Computed values

DFT-PBEsol run on MgNi2O3 (10-10) [P-3m1, #164], 5.1 Å film finished: work function = 4.77 eV
DFT-PBEsol run on hcp Fe [P63/mmc], (0001) surface, 9.5 Å film (remark: doubtful) finished: work function = 4.76 eV [experiment: Fe (Im-3m): work function 4.67 eV]
r2SCAN+D3(BJ) run on ZrTiSi2 [Pmn21], (010) surface, 20.1 Å film finished: work function = 2.51 eV
DFT-PBEsol run on Hf, film with its surfaces parallel to the (10-10) planes, about 11 Å thick, with Zr for the outermost Hf finished: work function = 3.19 eV